## aqueous [MoO2(C4H4O5)(H2O)2], octahedral, singlet, ligand bound by 1 alcohol O and 1 carboxyl O, protonated at carboxyl O; ligand, in any protonation state: L-malate
B3LYP-D4/C-PCM with 12 explicit outer waters results
mean bond length from Mo to the ligand's alcohol O: 1.907 Å
mean length of the Mo–O bonds to the ligand's carboxyl donors: 2.227 Å
⟨r(Mo–O_oxo)⟩: 1.704 Å
average Mo–O distance to the coordinated water molecules: 2.210 Å
no. of H-bonds donated to outer H₂O: 4
number of HOH···solute hydrogen bonds from the outer waters: 7